compound & space group & case & method & average lattice thermal conductivity at 400 K from the Boltzmann transport equation with r2SCAN [W/m·K] & 400 K lattice thermal conductivity (LTC) in the lowest-κ direction from r2SCAN Boltzmann transport calculations [W/m·K] & ratio of κ$_{L}$ in the most conductive direction to that in the least conductive at 400 K (Boltzmann transport, r²SCAN) & ⟨Γ/ω⟩ (phonon BTE, r2SCAN, 400 K) [%] \\
\hline
Rb$_{9}$In$_{4}$As$_{7}$ & No. 2 & temperature: 400 & Boltzmann equation in r2SCAN+rVV10 & 0.32 & 0.28 & 1.27 & 6.55 \\